DFT results

Crystal; Symmetry; Theory; Remark; Result
Ge₃Ir₂Te₃; R3̄, #148; r²SCAN+rVV10; -; heat of formation -0.36 eV per atom
Ba₂Mn₃GaGeAs₃; P1, #1; DFT-r2SCAN; the magnetic order is undecided; net spin moment 0.50 μB/atom
SrNi₇Co₆O₁₈; P1̄, #2; r²SCAN+U; -; heat of formation -1.26 eV per atom
Sr2AlRhO6; P63/mmc; DFT-r2SCAN; -; volume per atom 11.7 Å³ per atom